Calculated properties

Compound & Symmetry & System & Theory & Result \\
\hline
EuRbP4O12 & #14 & 151Eu Mössbauer parameters & r2SCAN meta-GGA & Eu IS vs. EuF3 1.6 mm/s \\
C6H4N2O7U & #5 & - & r²SCAN+rVV10 shifted to the HSE06 gap & principal refractive index at 589 nm (30° from a) 1.63; n at 589 nm along the indicatrix axis 17° from the crystallographic c axis 1.77; b-axis refractive index at 589 nm 1.82 \\
Co3CuS8 & #148 & - & r2SCAN meta-GGA & magnetic moment on the copper atom -0.21 Bohr magnetons; magnetic moment on the cobalt atom 0.90 Bohr magnetons \\
SnSrCs2Br6 & #123 & - & r²SCAN+rVV10 & average Bader volume per Cs atom 44.8 Å3; average Bader volume per Sr atom 18.1 Å3; average Bader volume per Sn atom 22.2 Å3; average Bader volume per Br atom 44.3 Å3 \\
ZnLa4Ca & #123 & - & r2SCAN meta-GGA & shear modulus μ 16.6 GPa; modulus of elasticity in tension 41.0 GPa; lateral contraction ratio ν 0.24; mass density 5.17 g/cc; bulk modulus −V(∂P/∂V) 25.8 GPa; universal anisotropic index 0.99 \\
CoLa2 & #2 & - & r2SCAN meta-GGA & enthalpy of formation 0.00 eV/atom \\
Ir3RhHf4 & #139 & - & r2SCAN meta-GGA & imaginary part of the interband dielectric function at 3 eV 10; imaginary part of the interband dielectric function at 5 eV 13 \\
PtCuCaO4 & #15 & - & HSE06 hybrid DFT & magnitude of the largest Cu magnetic moment within atomic spheres 0.72 Bohr magnetons; magnitude of the largest O magnetic moment within atomic spheres 0.13 Bohr magnetons \\